Computed values

* wurtzite gallium mononitride, Ga vacancy adjacent to F at an interstitial site (V_Ga–Fᵢ), net magnetization 1 μB (q = -1), 0 μB (q = -2): HISS + one-dimensional multiphonon theory with HSE06 coupling (remark: such values missed their lab check badly, and real capture can be far faster) direct multiphonon capture cross-section at 300 K (electron capture at charge -1) 4.7e-20 cm²
* bare Cu2O(111), surface Cu atom (bonded to H and O, and to Si of the adsorbate; 0.6 Å below the adsorbate-free surface's top heavy atom) beside reacted SiH4 (split into SiH3 (on Cu and O) and H (on Cu)), coverage 0.81 per nm²: r2SCAN+rVV10 (remark: another termination may be more stable; the surface is metastable, as it has a lower form; includes a rearrangement of the slab; other products may be lower) bond length Cu-H 1.59 Å, bond length Cu-O 1.92 Å, bond length Cu-Si (to the adsorbate) 2.52 Å
* barium-doped ZrO₂, antipolar orthorhombic phase (Pbca), 6.25% of cation sites doped, 3.12% of oxygen sites vacant as compensation, lattice-matched to the polar phase's (111) plane under -2% biaxial strain, own minimum-energy orientation, cation disorder from a single Zr₃₀Ba₂O₆₂ SQS: r²SCAN (remark: not checked against measurements) calculated band gap (counting any defect levels) 4.26 eV
* amorphous In-Ga oxide (In:Ga = 2:1), O atom (bonded to 4 In; 3.75 Å from the defect) at two interstitial H from a split H2 (charge 0; as one H on metal and a hydroxyl; the metals nearest to either H are In at 1.7 Å, Ga at 2.5 Å, In at 2.7 Å, In at 2.8 Å and In at 3.0 Å): LAK on r2SCAN geometries (remark: such values missed their lab check; a learned potential made the glass) quadrupole coupling C_Q of ¹⁷O -2.70 MHz
* Si(111), with one H on each top Si atom, etch step (*Si)GeBr3 + H(g) → *Si• + GeHBr3(g) (H• breaking the last Ge-Si back bond, from the Ge side), 1.15 nm² cell: HSE06-D3(BJ)//r2SCAN+rVV10 with a CCSD(T) cluster correction (remark: this method missed its lab check on barriers; its electronic state is in doubt; semilocal DFT tends to lower or remove radicals' barriers) reverse barrier (from the adsorbed products) 1.24 eV
* Al₃Ta(110) surface reaction TaBr₅* → TaBr₄* + Br* (Al-terminated slab, 17.2 at./nm² of preadsorbed Al), surface cell area 1.4 nm²: RPBE//rev-vdW-DF2 (remark: the saddle has no imaginary mode on a rigid slab) energy of the transition state relative to the gas-phase reactant 0.40 eV, energy of the transition state less that on the clean surface, both relative to the gas 1.13 eV
* zirconium boride (ZrB₂) (P6/mmm), Sc diffusion via vacancies, substitutional on the Zr site, paired with V_Zr: optB86b-vdW on r2SCAN geometries (remark: not checked against measurements; may not be converged with the cell's size) solute-vacancy binding energy (positive if they attract) -0.18 eV
* Ti₂CN (I4₁/amd), Cr diffusion via vacancies, atomically ordered alloy, impurity substituting for titanium and paired with a vacant titanium site: optB86b-vdW on r2SCAN geometries (remark: the same calculation in r2SCAN missed its lab check) activation energy of diffusion at a fixed vacancy concentration 3.96 eV
* (Mg, Sb) co-doped TiO₂ in the α-PbO₂ structure (1 Mg and 2 Sb on Ti sites per 16 f.u.), most favorable arrangement found, C2 symmetry, no external stress: HSE06 on r2SCAN+rVV10 geometries (remark: not checked against measurements; the α-PbO2-type cell's phonons weren't tested) calculated band gap 3.90 eV
* Pca2₁ Hf₀.₅Zr₀.₅O₂ with 6.25% Ba on cation sites, compensated by vacancies on 3.12% of O sites, lattice-matched to the polar phase's (111) plane under 0% biaxial strain, own minimum-energy orientation, cation disorder from a single Hf₁₅Zr₁₅Ba₂O₆₂ SQS: HSE06 on r2SCAN+rVV10 geometries (remark: not checked against measurements) energy relative to the polar Pca21 film 0.0 meV per formula unit
* amorphous In-Zn oxide (In:Zn = 1:2), O atom (bonded to 1 In and 3 Zn at 1.96 to 2.13 Å), defect-free, quenched sample 6: HSE06 on r2SCAN geometries (remark: such values missed their lab check; a learned potential made the glass) quadrupole coupling C_Q of ¹⁷O 3.61 MHz
* rhombohedral barium metatitanate, Ir substituting for Ti (IrTi): HSE06 (remark: spin-orbit coupling matters here, and is left out; less sure for a partly filled d or f shell; a charge may not be stable; the host's gap is unsure) transition level above valence band (+4/+3) 0.16 eV, transition level below conduction band (+4/+3) 3.99 eV, transition level above valence band (+1/0) 1.86 eV, transition level below conduction band (+1/0) 2.29 eV, transition level above valence band (0/-1) 1.98 eV, transition level below conduction band (0/-1) 2.17 eV
* amorphous Ga2O3, Ga atom (with a share of the trapped electrons; neighbours O at 1.82, 1.88 and 1.93 Å; nearest metal Ga at 2.43 Å; 1.99 Å from the defect) at an O vacancy holding one H (charge -1; as H on metal; the missing O was bonded to 3 Ga; nearest metals Ga at 1.9 Å, Ga at 1.9 Å, Ga at 2.0 Å, Ga at 2.6 Å and Ga at 3.2 Å): LAK ΔSCF on r2SCAN geometries (remark: not checked against measurements; a learned potential made the glass; metals trap two of the electrons; without the cell's charged background, about 0.2 eV higher per unit of positive charge) core-level Ga 2p binding-energy shift (relative to its element's mean in the defect-free film) -0.81 eV
* vitreous InGaZnO₄, reaction Ga-O + HBr → Ga-Br + H-O of one molecule with one Ga-O bond, at one 2 Å bond between the attacked Ga (bonded to 5 O) and the leaving O (bonded to 2 Ga and 2 In, at 93°, 100° and 121° to the bond), selected for its low transition state: PBE0-D3(BJ) on r2SCAN+rVV10 geometries (remark: a learned potential made the glass; the molecule falls apart with no barrier; the attacked bond doesn't fully break) calculated gap of the cell at Γ (in the product) 3.17 eV
* gaseous SbCl2(NEt2)⁻, doublet, anion of: dichloro(diethylamido)antimony: ωB97X-D3(BJ) Hirshfeld charge on the Sb atom 0.24 e, least positive Hirshfeld charge on one Cl atom -0.46 e, most positive Hirshfeld charge on one Cl atom -0.45 e, Hirshfeld charge on the diethylamido ligand -0.33 e, Hirshfeld spin population on the Sb atom 0.78, lowest Hirshfeld spin population on one Cl atom 0.04
* monoclinic hafnium(IV) oxide, C substituting for O adjacent to Sn substituting for Hf (CO–SnHf), O sublattice position coordinated by 3 Hf atoms, mean separation 2.08 Å, total spin magnetization 0 μB (charge state +2), 1 μB (charge state +1), metastable state of the +2 defect: r²SCAN (remark: a lower electronic state was found; one charge is never the lowest (negative U); such barriers missed their lab check, and real ones can be far lower) Marcus capture barrier (electron capture at charge +2) 0.65 eV